DFT results

| Crystal | Space group | Case | Method | Remark | Result |
|---|---|---|---|---|---|
| wurtzite-derived Mg2PN3 | - | antimony replacing magnesium, dopant: Sb, 6.25% | PBEsol | - | net spin moment of the cell 1 μB; largest spin moment on one atom 0.179 μB |
| Zr3GeO8 | I-42m, no. 121 | rhenium replacing zirconium (4-fold site), dopant: Re, 16.7% | PBEsol | doubtful | calculated widest gap near the Fermi level 1.645 eV |